GGA-PBEsol gives Pb2ZrTiO6 [I4mm] (+2.4% uniaxial strain along [001]) an average transverse strain of -0.585 %. GGA-PBEsol predicts that BaPbSn2O6 [Pmm2] (remark: doubtful) has a hole effective mass m_h* harmonically averaged over directions of 1.224 m_e. SCAN predicts that CoAl3 [Pm-3m] (+1.2% uniaxial strain along [111]) has a calculated energy band gap of 0.00 eV. MACE-MPA-0 (machine-learned potential) gives tetragonal MnFeCo [I4mm, tetragonal] an incompressibility of 94 GPa. GGA-PBEsol predicts that Ti [Im-3m] has a density of states within about 0.2 eV of the Fermi energy of 2.159 states/eV per atom and a mean Fermi speed of 3.142 10⁵ m/s. r²SCAN predicts that AlTaO4 [P-4m2] has a calculated E_g (direct) of 3.455 eV. r²SCAN gives rhombohedral HfTi3NbN5 [R3m, rhombohedral] (remark: doubtful: it includes the strain energy of another functional's geometry) a formation energy of -1.81 eV/atom. PW91 gives a sheet of WSeTe (remark: doubtful) an electron affinity of 3.33 eV. GGA-PBE predicts that hexagonal lanthanum aluminate [P6_3/mmc, hexagonal] (remark: doubtful: it includes the strain energy of another functional's geometry) has an E − E(I4/mcm) of 220.4 meV atom⁻¹. GGA-PBEsol gives monoclinic Mg2TiSiO6 [Cm, monoclinic] a static dielectric constant ε_0 of 8.8. PBE0 gives K2La2Si3O10 [I4/mmm] a calculated energy band gap of 5.06 eV. PET-MAD-S 1.6 (machine-learned potential) gives rhombohedral ordered Si0.5Ge0.5 [R3m, rhombohedral] a lowest optical phonon frequency at Γ (imaginary shown as negative) of 99.33 cm-1. GGA-PBE predicts that monoclinic KCuH2Te2 [Pm, monoclinic] has a mass density of 3.576 g/cc, an average nearest-neighbor distance of 2.032 Å, a cell parameter a of 4.821 Å, a lattice parameter b of 4.722 Å, a c-axis lattice parameter of 7.467 Å and a lattice parameter β (conventional cell) of 100.6 degrees. PET-MAD-S 1.6 (machine-learned potential) gives orthorhombic NbTi3Si4 [Pmmm, orthorhombic] (remark: without LO-TO splitting) a highest-frequency Γ mode without LO–TO splitting of 404 cm-1. PBE+rVV10L gives trigonal WSTe [P3m1, trigonal] (lattice parameters set to HfSTe values) a mean Fermi speed of 1.538 10⁵ m/s. revPBE predicts that trigonal ordered Sn0.375Si0.125Ge0.5 [P3m1, trigonal] has a calculated energy band gap of 0.00 eV. GW (G0W0 from PBE) predicts that tetragonal barium titanate (uniaxial strain ∥ [100]: +1%) has a calculated energy band gap of 3.27 eV. In experiments on unstrained BaTiO3 (perovskite, P4mm), the band gap is 3.22 eV. GFN1-xTB (tight binding) predicts that monoclinic Ga6N5P [Cm, monoclinic] has a G_H of 45.44 GPa and a VRH-averaged elastic modulus E of 115.9 GPa. PET-MAD-S 1.6 (machine-learned potential) gives monoclinic CsBi [P2_1/c, monoclinic] a volume of 49.9 Å³/atom. GGA-PBEsol gives tetragonal ordered Ge0.1Si0.9 [I-4, tetragonal] (ε_biax = -2.4% in the (001) plane) a strain energy E_s of 12.57 meV atom⁻¹ and a mean in-plane stress (negative in compression) of -4.283 GPa. rSCAN gives HfPtSe4 [P2/m] a calculated E_g (direct) of 0.647 eV. EAM (force field) gives tetragonal Fe3Pt2Pd3 [P-4m2, tetragonal] a volume of 13.4 Å³/atom. PET-OMat-S (machine-learned potential) predicts that tetragonal RuCoRh [I4mm, tetragonal] has an elastic modulus C44 of 188.3 GPa, a ν_H of 0.227, a longitudinal wave velocity of the polycrystalline aggregate of 6.008 km/s, a polycrystalline transverse sound velocity of 3.570 km/s and a θ_D from the mean sound velocity of 502.2 K. GGA-PBE predicts that hexagonal titanium aluminide [P-6m2, hexagonal] (ε_biax = -3% in the (0001) plane) has a volume of 16.0 Å³/atom.